Within AMSET (on r2SCAN's bands), ZrSnO4 [I41md, tetragonal] (wavelength: 193, thickness: 1200, diameter: 40, bias: 3, gap: HSE06, bands: semilocal) is found to have a mobility of electrons in the photodiode of 114.2 cm²/(V s) and a mobility of holes in the photodiode of 11.5 cm²/(V s).

Within derived from harmonic phonons (r2SCAN+U, with PBEsol+U's Born charges), Li2CrO3 [C2/m, monoclinic] is found to have a harmonic heat capacity per volume at 298 K by r2SCAN+U of 3.64 MJ/(m³·K).

Nb3B4Se [P-6m2] was studied in r2SCAN, where its bulk modulus equals 238 GPa.

Within r2SCAN+rVV10, HfSe2S [P21/m, monoclinic] (temperature: 300) is found to have a lattice thermal conductivity in its best direction at 300 K by the Boltzmann equation in r2SCAN of 3.58 W/(m K), a mean lattice thermal conductivity with one isotope of each element at 300 K by the Boltzmann equation in r2SCAN of 2.03 W/(m K), a share of the heat-carrying phonons' scattering that is by four-phonon collisions at 300 K by the Boltzmann equation in r2SCAN of 23.2 % and a free path beyond which half of the heat is carried at 300 K by the Boltzmann equation in r2SCAN of 5.8 nm.

Within r2SCAN, CdSe [Pm-3n] is found to have a shear modulus of 9 GPa and a Young's modulus of 24 GPa. In experiments on CdSe (P63mc), the shear modulus is 15.3 GPa and the Young's modulus is 50 GPa.

The (01-15) surface of Ti4SiN3 [R-3m] was studied in r2SCAN, where its surface energy equals 1.91 J/m².

Within r2SCAN, CdV4O11 [Cmcm, orthorhombic] is found to have a theoretical band gap of 2.41 eV.

Within r2SCAN, the copper germanium telluride(001) surface [Pnma, orthorhombic] is found to have a work function of 4.97 eV.

Within HSE06, scandium oxide [R-3c, rhombohedral] is found to have a theoretical band gap of 6.03 eV. In experiments on Sc2O3 (Ia-3), the band gap is 6.0 eV (approximate).

indium monosulfide [R3m, rhombohedral] was studied in r2SCAN, where its magnetic moment equals 0.00 μB per atom.

the ZnAlP2N5(100) surface [Cm, monoclinic] was studied in r2SCAN (remark: may be polar), where its surface energy equals 2.13 J/m².

Within r2SCAN, HfNb6Mo5 [P-3m1, trigonal] is found to have a magnetic moment of 0.00 μB per atom.